Calculated properties

PBEsol ΔSCF on r2SCAN+rVV10 geometries gives a surface Mo atom (bonded to 10 Mo, and to N of the adsorbate; 0.1 Å above the adsorbate-free surface's top heavy atom; one of 2 alike) beside intact adsorbed N2 on bare Mo(110) (coverage 0.89 per nm²) a Mo 3d5/2 core-level binding energy relative to E_F (calibrated against one experimental peak) of 227.92 eV and a Mo 3d5/2 core-level shift with respect to the substrate line of 0.03 eV.